Computed values

* a-Al2O3 on a-InGaZn4O7, O atom (bonded to 3 Al at 1.74 to 1.91 Å and 1 Zn at 2.05 Å; 2.4 Å from the defect's centre; 2.1 Å into the amorphous Al2O3 from the interface) at an O vacancy (charge 0; 0.1 Å into the amorphous Al2O3 from the interface) in a stack: HSE06 ΔSCF (remark: atoms' shifts narrowly missed their lab check; one small model of the interface; includes a wider rearrangement of the stack) EB − ⟨EB⟩ for O 1s (average taken inside the amorphous Al2O3 without the defect) -0.05 eV
* amorphous indium gallium zinc oxide with an atomic ratio of In:Ga:Zn = 1:4:1, O atom (of those within 4 Å) whose 1s level changes most at an O vacancy holding two H (charge 0): HSE06 ΔSCF on r²SCAN geometries (remark: not checked against measurements; a learned potential made the glass; some sites include a lasting rearrangement of the glass) average O 1s binding energy shift of 8 sites with respect to the O average in the defect-free film 0.13 eV, minimum ΔEB(O 1s) over 8 sites, referenced to the mean for O in the defect-free film -0.76 eV, highest O 1s core-level shift among 8 sites, relative to the mean O 1s binding energy of the defect-free film 0.92 eV, intersite spread in the chemical shift of the O 1s photoelectron binding energy (1σ, 8 sites) 0.57 eV